Computed values

Boltzmann equation in the hybrid HSE06 predicts that the lanthanum molybdenum oxide La₃MoO₆ (R3̄) (remark: without scattering by spins) has a highest-to-lowest directional ratio of lattice thermal conductivity κl at 300 K obtained by solving the BTE with HSE06 of 1.48, a min. principal κL (300 K, BTE, HSE06) of 4.94 W/(m K) and an average lattice thermal conductivity at 300 K from the Boltzmann transport equation (HSE06) of 6.52 W/(m K).